{"compound": "trigonal Zr3Se2Te4", "space_group": "P-3m1", "method": "rVV10", "ΔEf [eV atom⁻¹]": -0.99}
{"compound": "hexagonal Ti2Zn", "space_group": "P63/mmc", "method": "r2SCAN+D3(BJ)", "remark": "doubtful: a missing or small moment may come from starting with too little spin, or none", "ΔEf [eV atom⁻¹]": -0.12}
{"compound": "tetragonal K3H2F", "space_group": "I4/mmm", "method": "r2SCAN", "ΔEf [eV atom⁻¹]": -1.16}
{"compound": "Ag2CdTiS2Se2", "space_group": "Fmm2", "method": "HSE06", "ΔEf [eV atom⁻¹]": -0.73}
{"compound": "orthorhombic ordered Mg0.25Cd0.75O", "space_group": "Pmmm", "method": "MACE-MPA-0 (machine-learned potential)", "ΔEf [eV atom⁻¹]": -1.52}
{"compound": "cubic YPdAs", "space_group": "F-43m", "method": "PBEsol", "ΔEf [eV atom⁻¹]": -1.11}
{"compound": "NiPd2Zn", "space_group": "Fm-3m", "method": "mBEEF", "ΔEf [eV atom⁻¹]": -0.30}
{"compound": "rhombohedral Zr6CN5", "space_group": "R32", "method": "r2SCAN+rVV10", "ΔEf [eV atom⁻¹]": -1.42}
{"compound": "tetragonal ZrNb2N", "space_group": "P4/nmm", "method": "LDA", "ΔEf [eV atom⁻¹]": -1.16}
{"compound": "hexagonal TiNiGa", "space_group": "P-62m", "method": "MACE-MPA-0 (machine-learned potential)", "ΔEf [eV atom⁻¹]": -0.54}
{"compound": "SrZnGa4", "space_group": "P6/mmm", "method": "r2SCAN", "ΔEf [eV atom⁻¹]": -0.26}
{"compound": "triclinic LaY5Mo2O12", "space_group": "P1", "method": "HSE06", "ΔEf [eV atom⁻¹]": -3.19}
{"compound": "D022-TiGa3", "method": "PBEsol", "ΔEf [eV atom⁻¹]": -0.44}
{"compound": "Ba3SiSe3SO", "space_group": "Cm", "method": "LDA", "ΔEf [eV atom⁻¹]": -2.02}
{"compound": "monoclinic ZnGe", "space_group": "C2/m", "method": "MS0", "remark": "doubtful: it includes the strain energy of another functional's geometry", "ΔEf [eV atom⁻¹]": 0.17}
{"compound": "orthorhombic Ti3VNiZn", "space_group": "Imm2", "method": "BEEF-vdW", "ΔEf [eV atom⁻¹]": -0.14}
{"compound": "rhombohedral RbAlSe2", "space_group": "R-3m", "method": "AM05", "remark": "doubtful: it includes the strain energy of another functional's geometry", "ΔEf [eV atom⁻¹]": -0.96}
{"compound": "Nb2Mn3Ge", "space_group": "R-3m", "method": "PBEsol", "ΔEf [eV atom⁻¹]": -0.31}
{"compound": "monoclinic Cd3SbCl3", "space_group": "Pm", "method": "r2SCAN", "ΔEf [eV atom⁻¹]": -0.86}
{"compound": "monoclinic BaBiBO4", "space_group": "C2/m", "method": "SevenNet-l3i5 (machine-learned potential)", "ΔEf [eV atom⁻¹]": -2.21}
{"compound": "rhombohedral KYIn2Cl6", "space_group": "R3", "method": "HSE06", "ΔEf [eV atom⁻¹]": -1.80}
{"compound": "tetragonal YZr2Ni2", "space_group": "I4/mmm", "method": "r2SCAN", "ΔEf [eV atom⁻¹]": -0.25}
{"compound": "NaLiCd2I6", "space_group": "Cm", "method": "LDA", "remark": "doubtful: it includes the strain energy of another functional's geometry", "ΔEf [eV atom⁻¹]": -1.09}
{"compound": "tetragonal RuCoNi2Si8", "space_group": "P4/mmm", "method": "PET-OMat-S (machine-learned potential)", "ΔEf [eV atom⁻¹]": -0.39}